Calculated properties

Mn2ZrW2I14 (C2) / r2SCAN+U+rVV10 / energy above competing phases: 48 meV/atom
CsTmZnTe3 (Cmcm) / r2SCAN+rVV10 / shear modulus: 16 GPa / Young's modulus: 39 GPa
MoCl₄ (P2/m, monoclinic) / r2SCAN+rVV10 / net magnetic moment: 0.4 μB per atom
LaCl₃ (P6₃/mmc, hexagonal) / r2SCAN+rVV10 / net magnetic moment: 0.0 μB per atom
Ag₃CuF₆ (I4/m, tetragonal) / DFT-r2SCAN / largest atomic moment: 1.05 μB / magnetisation: 0.00 T / lead of parallel spins over the best other order: -31 meV per magnetic atom
CoRh₂Te₄ (Fd-3m, cubic) / DFT-PBE / net magnetic moment: 0.1 μB per atom
WCrPt₂ (Pmm2, orthorhombic) / DFT-r2SCAN / theoretical band gap: 0.0 eV
RbCo₂F₇ (Amm2, orthorhombic) / r2SCAN+U / density: 3.68 g/cm³ / energy above competing phases: 31 meV/atom
Mg₂Al₂SbN₅ (Pna2₁, orthorhombic) / r2SCAN+rVV10 / volume: 12 Å³ per atom
Cs₃YF₆ (I4/mmm, tetragonal) / DFT-HSE06 / net magnetic moment: 0.0 μB per atom
ordered Hf₀.₅Ti₀.₅CrGe (P-62m, hexagonal) / DFT-r2SCAN / volume: 16 Å³ per atom
half-Heusler TiPdSb / DFT-r2SCAN / theoretical band gap: 0.0 eV
CrCoGe (P-62m, hexagonal) / DFT-PBE / net magnetic moment: 0.3 μB per atom
Bi₂Ti₄O₁₁ (C2/m, monoclinic) / DFT-r2SCAN / net magnetic moment: 0.0 μB per atom
YFeI (P-3m1, trigonal), double counting: following, kelvin: 600 / PBEsol+DMFT at 600 K, paramagnetic / paramagnet's gap by DMFT: 0.0 eV / mass enhancement by DMFT: 1.9 / electronic heat capacity coefficient γ by DMFT, per formula unit: 14.1 mJ/(mol K²) / paramagnet's largest lasting local moment along one axis by DMFT: 0.7 μB / largest instantaneous local moment along one axis by DMFT: 1.92 μB
TiNbO₂ (P4mm, tetragonal) / DFT-r2SCAN / volume: 12 Å³ per atom
NbTeCl₃ (P-1, triclinic) / r2SCAN+rVV10 / density: 3.99 g/cm³ / energy above competing phases: 68 meV/atom / cohesive energy: 3.90 eV/atom
B2 VRu (Pm-3m) / DFT-r2SCAN / theoretical band gap: 0.0 eV [expt.: band gap 0 eV (CsCl type, a metal, no gap)]
CsHgBrCl2 (P4/mmm) / r2SCAN+rVV10 / formation energy: -1.4 eV per atom
BiIrSe2S (Pnma) / r2SCAN+rVV10 / formation energy: -0.4 eV per atom
TiFeCo₂ (Fm-3m, cubic), transition: Curie / PBE force theorem, Monte Carlo / Curie temperature by the force theorem: 1089 K
YCo2B2C (I4/mmm) / DFT-PBE / formation energy: -0.5 eV per atom
CuCr₃V₂S₈ (Cm, monoclinic) / DFT-r2SCAN / formation energy: -1.0 eV per atom
RhTaO4 (I41md) / DFT-HSE06 / theoretical least direct gap: 2.76 eV
NaRhS₂ (P6₃/mmc, hexagonal) / DFT-HSE06 / theoretical least direct gap: 2.15 eV
Sr₂MgMn₂As₂O₂ (I4/mmm, tetragonal) / DFT-r2SCAN / largest atomic moment: 3.90 μB / magnetisation: 0.00 T / lead of parallel spins over the best other order: -506 meV per magnetic atom
U₂O₂Cl₅ (Cmcm, orthorhombic) / DFT-r2SCAN / volume: 27 Å³ per atom
BiAu3F6 (Im-3m) / DFT-r2SCAN / theoretical band gap: 2.6 eV
SrCaMnSb₂ (Pna2₁, orthorhombic) / DFT-r2SCAN / formation energy: -1.0 eV per atom
MgCo₂Ni₂Ga₃ (P4/nmm, tetragonal) / DFT-r2SCAN / density: 8.00 g/cm³ / cohesive energy: 3.86 eV/atom / states at Fermi level: 0.37 per eV per atom
Tl₄Cr₈O₂₅ (Cm, monoclinic) / a learned potential, harmonic, on a structure that the potential relaxed and DFT didn't / lowest optical phonon at Γ (negative if imaginary) by a learned potential: -59 cm⁻¹ / highest phonon at Γ without the LO shift by a learned potential: 1001 cm⁻¹ / lowest phonon among the waves that double the cell (negative if imaginary) by a learned potential: -63 cm⁻¹ / most imaginary phonon (negative, or 0 if there is none) by a learned potential: -63 cm⁻¹ / top of the phonon spectrum by a learned potential: 1003 cm⁻¹
LuSbO₄ (C2/c, monoclinic) / DFT-r2SCAN / volume: 12 Å³ per atom